First-principles data

hydroxylated monoclinic ZrO2(001), with 7.5 bridging OH per nm², C atom (in C7H11HfN; bonded to 3 H and N; one of 2 alike) of the adsorbed product of the step O-H* + O-Hf(C5H5)(NMe2)2* → (O)2Hf(C5H5)(NMe2)* + HNMe2 (earlier: HfCp(NMe2)3 binds at O-H and loses NMe2 as HNMe2), coverage 0.93 per nm² | PBEsol ΔSCF on r²SCAN+rVV10 geometries (remark: its lab check passed, but had no case like this; the product may have lower forms) | C 1s BE (vs. E_vac of the adsorbate-free surface, one-point calibration to experiment) 290.25 eV
α-cristobalite SiO2(101) with 4.9 single silanols per nm², C atom (in C12H21O5Ti; bonded to 3 H and C; C-C 1.51 Å; one of 4 alike) of the adsorbed product of the step O-Ti(C5Me5)(OMe)2* + O3 → O-Ti(OMe)2(C5Me5O3)* (earlier: Ti(C5Me5)(OMe)3 binds at O-H and loses OMe as MeOH), coverage 0.61 per nm² | HSE06 ΔSCF on r²SCAN+rVV10 geometries (remark: its lab check passed, but had no case like this; the product may have lower forms) | C 1s BE (vs. E_vac of the adsorbate-free surface, one-point calibration to experiment) 290.28 eV
Ru(0001), with a quarter layer of O in hcp hollows (2×2), C atom (bonded to 3 H and Pt; C-Pt 2.12 Å) of intact adsorbed Pt(MeCp)Me3, coverage 0.99 per nm² | RPBE ΔSCF on r²SCAN+rVV10 geometries (remark: its lab check passed, but had no case like this; partly dissociated, with a bond stretched by over 18%) | C 1s binding energy (referenced to the Fermi level, calibrated to one measured line) 283.16 eV
4H-SiC slab with a bare (11-20) face, surface C atom (bonded to 3 Si, and to Si of the adsorbate; 0.1 Å above the adsorbate-free surface's top heavy atom) beside reacted SiMe3(NMe2) (split into C4H12NSi (on C and Si) and CH3 (on Si)), θ = 0.93 nm⁻² | r²SCAN ΔSCF on r²SCAN+rVV10 geometries (remark: its lab check passed, but had no case like this; other products may be lower) | C 1s BE (vs. E_vac of the adsorbate-free surface, one-point calibration to experiment) 288.59 eV | C 1s CLS relative to the substrate component 0.78 eV | C 1s core-level shift excluding final-state screening, relative to the same line of the substrate 0.71 eV | C 1s final-state shift vs. the substrate line 0.07 eV
am-HfO2 with a surface OH concentration of 6.7 per nm², C atom (bonded to 3 H and N; one of 10 alike) of intact adsorbed Ta(NMe2)5, θ = 0.84 nm⁻² | r²SCAN ΔSCF on r²SCAN+rVV10 geometries (remark: its lab check passed, but had no case like this; one small patch, and a learned potential made the glass; a bond of the surface opens) | C 1s BE (vs. E_vac of the adsorbate-free surface, one-point calibration to experiment) 290.00 eV
bare W(110), C atom (bonded to 3 H and Pt; one of 2 alike) of intact adsorbed Pt(MeCp)Me3, coverage 0.88 per nm² | r²SCAN ΔSCF on r²SCAN+rVV10 geometries (remark: its lab check passed, but had no case like this; partly dissociated, with a bond stretched by over 18%; at best metastable, as a reacted form is lower) | C 1s binding energy (referenced to the Fermi level, calibrated to one measured line) 283.04 eV
AlN(10-10) with one NH2 on each surface Al atom and one H on each surface N atom, C atom (in C6H18N3Sn; bonded to 3 H and N; one of 6 alike) of the adsorbed product of the step N-H* + Sn(NMe2)4 → N-Sn(NMe2)3* + HNMe2, θ = 1.08 nm⁻² | r²SCAN ΔSCF on r²SCAN+rVV10 geometries (remark: its lab check passed, but had no case like this; the product may have lower forms) | C 1s BE (vs. E_vac of the adsorbate-free surface, one-point calibration to experiment) 289.30 eV
bare Si0.5Ge0.5(100) in the p(2×2) buckled-dimer reconstruction, C atom (bonded to 2 C and N) of intact adsorbed aniline, θ = 0.82 nm⁻² | PBEsol ΔSCF on r²SCAN+rVV10 geometries (remark: one random arrangement of the alloy; less sure, as electrons probably drifted into a level that the hole pulls down) | C 1s BE (vs. E_vac of the adsorbate-free surface, one-point calibration to experiment) 291.31 eV
(0001) face of beta-Si3N4 bearing 6.0 NH2 and 6.0 NH species per square nanometre, C atom (in a molecule with no bond to the surface; bonded to 3 H and C; one of 3 alike) of intact adsorbed dicobalt hexacarbonyl tert-butylacetylene, θ = 0.67 nm⁻² | HSE06 ΔSCF on r²SCAN+rVV10 geometries (remark: its lab check passed, but had no case like this) | C 1s BE (vs. E_vac of the adsorbate-free surface, one-point calibration to experiment) 289.52 eV
clean anatase TiO2(101), C atom (bonded to H and 2 C; one of 2 alike) of intact adsorbed thiophene, θ = 0.86 nm⁻² | r²SCAN ΔSCF on r²SCAN+rVV10 geometries (remark: its lab check passed, but had no case like this) | C 1s BE (vs. E_vac of the adsorbate-free surface, one-point calibration to experiment) 290.03 eV
bare non-crystalline Al2O3, C atom (in C2H5; bonded to 2 H and C, and to Al of the surface) of reacted ZnEt2 (split into C2H5Zn (on O) and C2H5 (on Al)), θ = 0.90 nm⁻² | PBEsol ΔSCF on r²SCAN+rVV10 geometries (remark: its lab check passed, but had no case like this; one small patch, and a learned potential made the glass; other products may be lower) | C 1s BE (vs. E_vac of the adsorbate-free surface, one-point calibration to experiment) 289.05 eV
pristine copper (111) substrate, C atom (in a molecule with no bond to the surface; bonded to 2 H, N and C; one of 3 alike) of intact adsorbed NEt3, θ = 1.14 nm⁻² | r²SCAN ΔSCF on r²SCAN+rVV10 geometries (remark: its lab check passed, but had no case like this; a charge-transfer final state, so the main line may lie higher) | C 1s binding energy (referenced to the Fermi level, calibrated to one measured line) 285.33 eV
(2×1)-reconstructed Ge(100) surface with each dimer atom capped by one H, C atom (in CH3; bonded to 3 H, and to Ge of the surface) of reacted InMe3 (split into C2H6In (on Ge) and CH3 (on Ge)), θ = 0.78 nm⁻² | HSE06 ΔSCF on r²SCAN+rVV10 geometries (remark: its lab check passed, but had no case like this; other products may be lower) | C 1s BE (vs. E_vac of the adsorbate-free surface, one-point calibration to experiment) 289.10 eV
pristine molybdenum (110) substrate, C atom (bonded to 3 H and C; C-C 1.51 Å; one of 3 alike) of intact adsorbed Hf(OEt)4, θ = 0.65 nm⁻² | RPBE ΔSCF on r²SCAN+rVV10 geometries (remark: its lab check passed, but had no case like this; a charge-transfer final state, so the main line may lie higher) | C 1s binding energy (referenced to the Fermi level, calibrated to one measured line) 285.42 eV
hydroxylated w-ZnO(10-10), 3.0 OH_t + 3.0 OH_b + 3.0 H2O per nm², C atom (in C5H7O2; bonded to H and 2 C) of reacted acetylacetone (enol) (split into C5H7O2 (on Zn) and H (on O)), θ = 0.75 nm⁻² | PBEsol ΔSCF on r²SCAN+rVV10 geometries (remark: other products may be lower) | C 1s BE (vs. E_vac of the adsorbate-free surface, one-point calibration to experiment) 288.91 eV
a-Si2N2O with 1.7 NH2/nm², 3.4 OH/nm² and 3.4 NH/nm², C atom (in CO; bonded to O, and to N and Si of the surface) of reacted CO (turned into CH2NO (with NH2 from the slab, on Si)), θ = 0.85 nm⁻² | r²SCAN ΔSCF on r²SCAN+rVV10 geometries (remark: its lab check passed, but had no case like this; one small patch, and a learned potential made the glass; the surface is metastable, as it has a lower form; other products may be lower; less sure, as electrons probably drifted into a level that the hole pulls down) | C 1s BE (vs. E_vac of the adsorbate-free surface, one-point calibration to experiment) 292.31 eV
bare Rh(111), C atom (in C5H7O2; bonded to 3 H and C; one of 2 alike) of the adsorbed product of the step Cu(acac)2 → Cu(acac)* + acac*, coverage 1.01 per nm² | PBEsol ΔSCF on r²SCAN+rVV10 geometries (remark: its lab check passed, but had no case like this; the product may have lower forms) | C 1s binding energy (referenced to the Fermi level, calibrated to one measured line) 284.05 eV
(2×1)-reconstructed Si(100) surface with each dimer atom capped by one Cl, C atom (in C2H2; bonded to H and C, and to Si of the surface) of reacted C2H2 (turned into C2H2Cl (with Cl from the slab, on Si)), θ = 0.85 nm⁻² | r²SCAN ΔSCF on r²SCAN+rVV10 geometries (remark: other products may be lower) | C 1s BE (vs. E_vac of the adsorbate-free surface, one-point calibration to experiment) 289.15 eV
bare RuAl(110), C atom (bonded to 2 H, N and C) of intact adsorbed EtNH2, coverage 1.00 per nm² | PBEsol ΔSCF on r²SCAN+rVV10 geometries (remark: its lab check passed, but had no case like this) | C 1s binding energy (referenced to the Fermi level, calibrated to one measured line) 286.23 eV
bare NiSi(010), in the setting Pnma, whose b is the shortest axis, C atom (in C2H6N; bonded to 3 H and N; one of 2 alike) of reacted Ta(NMe2)5 (split into C8H24N4Ta (on Ni and Si) and C2H6N (on Ni and Si)), coverage 0.44 per nm² | PBEsol ΔSCF on r²SCAN+rVV10 geometries (remark: its lab check passed, but had no case like this; the thin slab distorts; the surface is metastable, as it has a lower form; other products may be lower) | C 1s binding energy (referenced to the Fermi level, calibrated to one measured line) 285.68 eV
clean In2O3(111) (bixbyite, space group Ia-3), C atom (bonded to 3 H and C; 2.3 Å above the adsorbate-free surface's top heavy atom; one of 3 alike) of intact adsorbed Hf(NEtMe)4, θ = 0.56 nm⁻² | r²SCAN ΔSCF on r²SCAN+rVV10 geometries (remark: its lab check passed, but had no case like this) | C 1s BE (vs. E_vac of the adsorbate-free surface, one-point calibration to experiment) 289.88 eV
pristine cobalt (0001) substrate, C atom (bonded to 2 H and 2 C) of intact adsorbed EtCOOH, θ = 1.19 nm⁻² | r²SCAN ΔSCF on r²SCAN+rVV10 geometries (remark: its lab check passed, but had no case like this; the hole is probably overscreened in this small cell; a charge-transfer final state, so the main line may lie higher) | C 1s binding energy (referenced to the Fermi level, calibrated to one measured line) 286.10 eV
am-Ta2O5 with a surface OH concentration of 4.7 per nm², C atom (in C5H16NSi, which has no bond to the surface; bonded to 3 H and N; C-N 1.49 Å) of reacted SiMe3(NMe2) (turned into C5H16NSi (with H from the slab, with no bond to the surface)), θ = 0.79 nm⁻² | PBEsol ΔSCF on r²SCAN+rVV10 geometries (remark: its lab check passed, but had no case like this; one small patch, and a learned potential made the glass; the surface is metastable, as it has a lower form; other products may be lower) | C 1s BE (vs. E_vac of the adsorbate-free surface, one-point calibration to experiment) 290.95 eV
clean (0001) surface of hexagonal La2O3, C atom (bonded to 3 H and N; one of 6 alike) of intact adsorbed HfCp(NMe2)3, θ = 0.83 nm⁻² | r²SCAN ΔSCF on r²SCAN+rVV10 geometries (remark: its lab check passed, but had no case like this; a little less sure, as it converged slowly) | C 1s BE (vs. E_vac of the adsorbate-free surface, one-point calibration to experiment) 290.15 eV
bare GaN(10-10), C atom (bonded to H and 2 C; one of 4 alike) of intact adsorbed MgCp2, coverage 1.01 per nm² | r²SCAN ΔSCF on r²SCAN+rVV10 geometries (remark: its lab check passed, but had no case like this; partly dissociated, with a bond stretched by over 18%) | C 1s BE (vs. E_vac of the adsorbate-free surface, one-point calibration to experiment) 289.46 eV
pristine aluminum (111) substrate, C atom (in C6MoO5; bonded to O and Mo; one of 5 alike) of reacted Mo(CO)6 (split into C6MoO5 (on Al) and O (on Al)), θ = 0.91 nm⁻² | RPBE ΔSCF on r²SCAN+rVV10 geometries (remark: its lab check passed, but had no case like this; other products may be lower) | C 1s binding energy (referenced to the Fermi level, calibrated to one measured line) 285.94 eV